Computed values

We ran LAK with a full core hole on r2SCAN geometries on an O atom (neighbours Zn at 1.90 Å (which has 3 O), Zn at 2.00 Å (4 O), In at 2.17 Å (5 O); 2.03 Å from the defect) at an O vacancy (charge +2; the missing O was bonded to 1 In and 3 Zn; nearest metals Zn at 2.2 Å, In at 2.2 Å, Zn at 2.4 Å, Zn at 2.5 Å and Zn at 3.3 Å) in am-InGaZnO<sub>4</sub> (remark: such values missed their lab check; a learned potential made the glass) and found that its E<sub>onset</sub>(with defect) − E<sub>onset</sub>(without defect) for the same atom's O K-edge absorption is -0.03 eV and its ΔE<sub>centroid</sub> (O K-edge XAS, relative to the same atom without the defect) is -0.77 eV.